First-principles data

| compound | space group | method | result |
|---|---|---|---|
| CaMgSn6 | P4/mmm | DFT-r2SCAN | mean Ca Bader volume 14.6 Å^3; mean Mg Bader volume 8.1 Å^3; mean Sn Bader volume 31.1 Å^3 |
| La2Cu4AuGa3 | P-4m2 | DFT-r2SCAN | mean La Bader volume 21.9 Å^3; mean Cu Bader volume 16.2 Å^3; mean Au Bader volume 23.1 Å^3; mean Ga Bader volume 18.2 Å^3 |
| CoPtTe4 | P2/m | r2SCAN+rVV10 | mean Co Bader volume 12.3 Å^3; mean Pt Bader volume 20.9 Å^3; mean Te Bader volume 27.3 Å^3 |
| Cr4Ni15Ga | P4/mmm | DFT-r2SCAN | mean Cr Bader volume 9.7 Å^3; mean Ni Bader volume 11.3 Å^3; mean Ga Bader volume 10.9 Å^3 |
| Sc5Zn2Sb | I4/mcm | DFT-r2SCAN | mean Sc Bader volume 14.0 Å^3; mean Zn Bader volume 28.6 Å^3; mean Sb Bader volume 39.4 Å^3 |
| LaRh2IrGa4 | R-3m | DFT-r2SCAN | mean La Bader volume 23.6 Å^3; mean Rh Bader volume 19.7 Å^3; mean Ir Bader volume 18.2 Å^3; mean Ga Bader volume 14.5 Å^3 |
| Y2AgAu2 | P4/mbm | DFT-r2SCAN | mean Y Bader volume 15.6 Å^3; mean Ag Bader volume 26.2 Å^3; mean Au Bader volume 28.5 Å^3 |
| Y2AgO2 | I4/mmm | DFT-r2SCAN | mean Ag Bader volume 35.0 Å^3; mean Y Bader volume 14.5 Å^3; mean O Bader volume 13.5 Å^3 |
| CaPd | Pnma | DFT-r2SCAN | mean Ca Bader volume 14.6 Å^3; mean Pd Bader volume 31.7 Å^3 |
| Cs2U3O8(TeO3)2 | P-1 | DFT-r2SCAN | mean Cs Bader volume 37.1 Å^3; mean U Bader volume 14.5 Å^3; mean Te Bader volume 23.0 Å^3; mean O Bader volume 16.8 Å^3 |
| C5H8O7P2S2 | C2/c | r2SCAN+rVV10 | mean C Bader volume 9.3 Å^3; mean H Bader volume 3.2 Å^3; mean P Bader volume 3.4 Å^3; mean O Bader volume 17.1 Å^3; mean S Bader volume 24.8 Å^3 |
| Cu9S5 | R-3m | DFT-r2SCAN | mean Cu Bader volume 12.3 Å^3; mean S Bader volume 19.0 Å^3 |
| Rb3USb3Se8 | R-3m | r2SCAN+rVV10 | mean Rb Bader volume 29.1 Å^3; mean U Bader volume 21.0 Å^3; mean Sb Bader volume 22.4 Å^3; mean Se Bader volume 36.6 Å^3 |
| BaAu2Zn2In | P-3m1 | DFT-r2SCAN | mean Ba Bader volume 28.4 Å^3; mean Au Bader volume 28.2 Å^3; mean Zn Bader volume 17.2 Å^3; mean In Bader volume 19.0 Å^3 |
| Sr3RhIn3Sn2 | P-62m | DFT-r2SCAN | mean Sr Bader volume 20.1 Å^3; mean Rh Bader volume 27.7 Å^3; mean In Bader volume 27.6 Å^3; mean Sn Bader volume 39.0 Å^3 |
| Ca4Bi2S | I4_1/acd | r2SCAN+rVV10 | mean Ca Bader volume 15.9 Å^3; mean Bi Bader volume 63.9 Å^3; mean S Bader volume 29.3 Å^3 |
| CoNi9Rh2 | P4/mmm | DFT-r2SCAN | mean Co Bader volume 10.4 Å^3; mean Ni Bader volume 10.6 Å^3; mean Rh Bader volume 14.5 Å^3 |
| RbInAl2I8 | P-3 | r2SCAN+rVV10 | mean Rb Bader volume 35.5 Å^3; mean In Bader volume 32.6 Å^3; mean Al Bader volume 6.8 Å^3; mean I Bader volume 54.5 Å^3 |
| C15H26O3S | P1 | r2SCAN+rVV10 | mean C Bader volume 7.8 Å^3; mean H Bader volume 6.3 Å^3; mean O Bader volume 15.9 Å^3; mean S Bader volume 16.5 Å^3 |
| K2HfBr6 | P2_1/c | r2SCAN+rVV10 | mean K Bader volume 21.9 Å^3; mean Hf Bader volume 12.4 Å^3; mean Br Bader volume 38.6 Å^3 |
| Sr4Ce3NpN8 | R-3m | DFT-r2SCAN | mean Sr Bader volume 17.6 Å^3; mean Ce Bader volume 17.1 Å^3; mean Np Bader volume 17.6 Å^3; mean N Bader volume 16.7 Å^3 |
| MgScRhO4 | Imma | DFT-r2SCAN | mean Mg Bader volume 5.4 Å^3; mean Sc Bader volume 8.1 Å^3; mean Rh Bader volume 12.0 Å^3; mean O Bader volume 13.6 Å^3 |
| Zr2PTe | P6_3/mmc | DFT-r2SCAN | mean Zr Bader volume 14.8 Å^3; mean P Bader volume 23.9 Å^3; mean Te Bader volume 32.9 Å^3 |
| Zn3NF3 | Pm-3m | DFT-r2SCAN | mean Zn Bader volume 8.9 Å^3; mean N Bader volume 12.7 Å^3; mean F Bader volume 12.3 Å^3 |
| AgSc(SeO4)2 | R-3 | DFT-r2SCAN | mean Ag Bader volume 20.4 Å^3; mean Sc Bader volume 8.4 Å^3; mean Se Bader volume 7.9 Å^3; mean O Bader volume 14.4 Å^3 |
| GaV4S8 | F-43m | DFT-r2SCAN | mean Ga Bader volume 12.5 Å^3; mean V Bader volume 9.2 Å^3; mean S Bader volume 22.4 Å^3 |
| WRhPt2 | Pmmn | DFT-r2SCAN | mean W Bader volume 12.7 Å^3; mean Rh Bader volume 14.0 Å^3; mean Pt Bader volume 16.3 Å^3 |
| ZrNb2Mo | Immm | DFT-r2SCAN | mean Zr Bader volume 15.3 Å^3; mean Nb Bader volume 18.7 Å^3; mean Mo Bader volume 21.2 Å^3 |
| KAc(CN2)2 | I422 | DFT-r2SCAN | mean K Bader volume 16.5 Å^3; mean Ac Bader volume 22.7 Å^3; mean C Bader volume 6.1 Å^3; mean N Bader volume 16.4 Å^3 |
| CaY2Ni9 | R3m | DFT-r2SCAN | mean Ca Bader volume 12.0 Å^3; mean Y Bader volume 14.5 Å^3; mean Ni Bader volume 14.2 Å^3 |
| Rb3GaPb4 | Pmmn | DFT-r2SCAN | mean Rb Bader volume 33.6 Å^3; mean Ga Bader volume 29.7 Å^3; mean Pb Bader volume 49.3 Å^3 |
| LaY2C6 | C2/m | DFT-r2SCAN | mean La Bader volume 20.2 Å^3; mean Y Bader volume 13.9 Å^3; mean C Bader volume 14.4 Å^3 |